Computed values

When a sulfur-for-phosphorus substitution in hexagonal Pb2RbPBr2 (space group P-6m2) (1 of 4 replaced) is calculated with SCAN, the calculated gap between filled and empty levels is 0.000 eV. We ran DFT (PBE) on a neutral H interstitial in Pb5Sn2S4Se3 (space group C2) (28-atom cell) and found that its calculated gap between filled and empty levels is 0.000 eV. We ran DFT (PBEsol) on a bismuth-for-tin substitution in rhombohedral SnPbSeTe (space group R3m) (1 of 7 replaced) and found that its calculated gap between filled and empty levels is 0.000 eV. When the neutral phosphorus self-interstitial in trigonal GaIn2B3N3P3 (space group P31m) (supercell of 36 atoms) is calculated with optB88-vdW, the calculated gap between filled and empty levels is 0.000 eV. When a neutral tellurium vacancy defect (6-fold site) in rhombohedral antimony(III) telluride (space group R-3m) (supercell of 35 atoms) is calculated with r2SCAN+D4, the calculated gap between filled and empty levels is 0.000 eV. When a neutral tin antisite on the selenium site (site 5 of 6) in trigonal PtSnHfSe6 (space group P3m1) (supercell of 36 atoms) is calculated with hybrid DFT (HSE06) (remark: doubtful: the step to a band edge, which was taken from another method's bands, may not hold here), the calculated gap between filled and empty levels is 0.000 eV. We ran DFT (LDA) on a neutral antimony vacancy defect (next to 4 In) in trigonal AlIn2Sb3 (space group P3m1) (supercell of 24 atoms) and found that its calculated gap between filled and empty levels is 0.000 eV. We ran hybrid DFT (HSE06) on monoclinic BiNa3O4 (space group P2/c) and found that its calculated gap between filled and empty levels is 2.545 eV. We ran PW91 on monoclinic Ga3In2As5 (space group Cm) and found that its calculated gap between filled and empty levels is 0.000 eV. We ran PW91 on Sb substituting for Sn (next to 1 Ge and 3 Si) in Sn2Ge5Si (space group P3m1) (1 in 8) and found that its calculated gap between filled and empty levels is 0.000 eV. We ran optB86b-vdW on an aluminum-for-boron substitution in a sheet of boron phosphide (1 of 16 replaced) and found that its calculated gap between filled and empty levels is 1.193 eV. We ran hybrid DFT (HSE06) on a neutral phosphorus vacancy defect in rhombohedral Al2NP (space group R3m) (supercell of 28 atoms) and found that its calculated gap between filled and empty levels is 0.595 eV, its net spin moment of the cell is 0.997 μB and its largest spin moment on one atom is 0.135 μB.